hafnium niobium selenide (HfNb3Se2) (space group Cm), anion: Se
functional: r²SCAN+rVV10
energy change on hydrolysis to give H2Se: -0.74 eV per H₂O

BSe (space group P-62c), anion: Se
functional: r²SCAN+rVV10
energy change on hydrolysis to give H2Se: -1.17 eV per H₂O

MnIn14GeTe8Se16 (space group P1), anion: Se
functional: r²SCAN+rVV10
energy change on hydrolysis to give H2Se: 0.17 eV per H₂O

Ag16PbMg7Ge8Se32 (space group P-4), anion: Se
functional: HSEsol
energy change on hydrolysis to give H2Se: -0.19 eV per H₂O